Simulation summary

formula, symmetry, case, theory, remark, heat of solution of beryllium (references: bulk Be and bulk Ta) [eV]
TaN, "P-6m2, no. 187", Be_Ta defect, r2SCAN, not checked against measurements, 3.69